Simulation summary

Compound; Case; Theory; Remark; Result
unsupported (100) nanosheet of 2 cation layers taken from the θ polymorph of Al2O3 (C2/m); indexed on a 11.8 × 2.9 × 5.6 Å cell, bare; one-shot HSE06 on r²SCAN+rVV10 orbitals and geometries; "not checked against measurements; the k-mesh can miss a band edge"; electron affinity from the bulk CBM, averaged over both surfaces 1.38 eV
free-standing (111) slab of polar orthorhombic (Pca21) HfO2 with 5 cation layers; polar axis c, 1×2 cell, with 1 × (O²⁻ added on the positive face and O²⁻ taken off on the negative face) per 90 Å² cell; one-shot HSE06 on r²SCAN+rVV10 orbitals and geometries; "not checked against measurements; the k-mesh can miss a band edge"; "bulk-based EA of the positively polarized surface 1.97 eV; χ (bulk CBM, P⁻ surface) 1.72 eV"
t-ZrO2 (100) slab in vacuum (P42/nmc, 8 cation layers); indexed on a 3.6 × 3.6 × 5.2 Å cell, with 2 × (O replaced by 2 F) on each face per 37 Å² cell; one-shot HSE06 on r²SCAN+rVV10 orbitals and geometries; "not checked against measurements; the k-mesh can miss a band edge"; electron affinity from the bulk CBM, averaged over both surfaces 4.76 eV
(110) slab in vacuum with 3 cation layers cleaved from bulk α-PbO2-type SnO2 (space group Pbcn); indexed on a 4.7 × 5.7 × 5.2 Å cell, bare; r²SCAN+rVV10; "not checked against measurements; the k-mesh can miss a band edge"; electron affinity from the bulk CBM, averaged over both surfaces 5.81 eV